First-principles data

silicon (Si) (Fd-3m), struck Si lattice atom, 144-atom simulation box at 0 K, one trajectory at recoil energy 11.9 eV, 4 bonded Si neighbours, knock-on along [-0.33 -0.95 -1] at 49° to the direction towards one of them, Si atom 3.7 Å forward along the recoil axis and 0.9 Å off it / r2SCAN molecular dynamics / displacement of the primary knock-on atom from its lattice site at 3.75 fs: 0.34 Å / displacement of the primary knock-on atom from its lattice site at 5.03 fs: 0.45 Å / displacement of the primary knock-on atom from its lattice site at 7.68 fs: 0.67 Å / displacement of the primary knock-on atom from its lattice site at 11.95 fs: 1.00 Å / displacement of the primary knock-on atom from its lattice site at 16.59 fs: 1.33 Å / displacement of the primary knock-on atom from its lattice site at 24.95 fs: 1.87 Å
equilibrium C₂HO₄⁻(aq) ⇌ C₂O₄²⁻(aq) + H⁺(aq), ligand, in any protonation state: oxalate / ωB97M-V/SMD//B3LYP-D4 with no outer waters and a literature proton hydration energy (remark: this method missed its lab check; the method's mean absolute error on like measurements is 3.0 log units) / acid dissociation exponent at 25 °C: 7.6 / standard Gibbs free energy change for the reaction at 25 °C: 43.6 kJ mol⁻¹
interstitial O₂ in a-InGaZnO₄, at the edge of a void, where it stays an S = 1 O₂ molecule at net charge 0, neither O attached to a metal, electron chemical potential at the CBM, O₂ gas reservoir / HSE06 (relaxed in HSE06) (remark: a learned potential made the glass; not checked against measurements, and a related check on crystals missed; without dispersion; one site in one model) / formation energy in charge state 0: 1.12 eV / formation energy in charge state -1: 0.04 eV / formation energy in charge state -2: -0.12 eV
wurtzite-type ZnO with magnesium substituted on 50% of the cation sites, (0001) film, in-plane biaxial strain +2%, a single quasi-random Zn₂₄Mg₂₄O₄₈ configuration / r2SCAN (remark: the same calculation in HSE06 missed its lab check) / calculated band gap (counting any defect levels): 2.44 eV